wurtzite AlN, (S(N)–B(Al)) defect complex, charge 0, spin 1/2, about Cs symmetry, nucleus: Al with 4 N at 1.88 to 1.92 Å, 2.49 Å from the atom with the most spin, mean of 2 alike
functional: PBEsol on HSE06 geometries
remark: this charge is never the stable one
²⁷Al CQ: -1.77 MHz
N↑ − N↓ in the atom's Voronoi cell: 0.060 electrons

α-Al2O3, (Zr(Al)–Cl(O)) defect complex, charge +1, spin 1/2, about C1 symmetry, nucleus: Al with 5 O at 1.77 to 2.03 Å and 1 Cl at 2.13 Å, 4.09 Å from the atom with the most spin
functional: HSE06 hybrid DFT
remark: the sign means little, as η is near 1
²⁷Al CQ: -5.69 MHz
electric field gradient asymmetry parameter: 0.90